Simulation summary

crystal  symmetry  functional  result
HoLiMgN4W  Pna21, #33  DFT (r2SCAN)  enthalpy of formation -1.20 eV per atom
CsO2Sc  Cmce, #64  r²SCAN+rVV10  volume 21.6 Å³/atom
InLa2N3  C2/c, #15  r²SCANh  theoretical energy band gap 2.67 eV
Ca3Fe7O24Si6  C2, #5  r²SCAN+U  enthalpy of formation -2.60 eV per atom
La3N3Ni2  I4/mmm, #139  DFT (r2SCAN)  magnetic moment per atom 0.00 μB/atom
Mg2SnO4  P4122  G₀W₀@r²SCAN  lowest direct E_g^QP (G0W0 from r2SCAN) 5.88 eV; ΔE_g (direct minus fundamental, G0W0 from r²SCAN) 0.09 eV
InPb3Te4  Fm-3m, #225  hybrid DFT (HSE06)  theoretical energy band gap 0.23 eV
(310)-oriented LiMg6N4 surface  P-43m, #215  DFT (PBEsol)  γ_surf 0.09 J/m2